Calculated properties

At the finite-field PBEsol level, those unreacted O-H bonds that were held in place (5 per cell) around the step O-SiMe3* + ZnEt2 → O-ZnEt* + SiMe3Et (earlier: SiMe3(NMe2) binds at O-H and loses NMe2 as HNMe2) on Q³ α-cristobalite SiO₂(101) surface (4.9 SiOH nm⁻²) (cell area 1.6 nm²) (remark: not checked against measurements; each bond is taken as a local mode) shows a summed infrared intensity of their stretches (before the step, field normal to the surface) of 32 km/mol.